| Formula | System | Theory | Remark | Core-level O 1s binding-energy shift (relative to its element's mean in the defect-free film) [eV] |
|---|---|---|---|---|
| In<sub>2</sub>O<sub>3</sub> in the amorphous phase | O atom (neighbours In at 2.12 Å (which has 6 O), In at 2.14 Å (3 O), In at 2.15 Å (6 O); 2.67 Å from the defect) at an O vacancy holding two H (charge 0; as two H on metals; the missing O was bonded to 3 In; nearest metals In at 2.2 Å, In at 2.3 Å, In at 2.4 Å, In at 3.2 Å and In at 3.2 Å) | HSE06 ΔSCF on r2SCAN geometries | not checked against measurements; a learned potential made the glass | -0.24 |